Calculated properties

CaCu$_3$Ga$_2$Sb$_2$O$_{12}$ (Pn-3, #201) | DFT (r2SCAN) | site moments (Cu): 0.68 μB | site moments (O): 0.08 μB
AuGeSi (Amm2, #38) | DFT (r2SCAN) | interband ε2 (0.5 eV): 0.02 | interband ε2 (0.75 eV): 1.1 | interband ε2 (1 eV): 2.8 | interband ε2 (1.25 eV): 7.5 | interband ε2 (1.5 eV): 10 | interband ε2 (2 eV): 12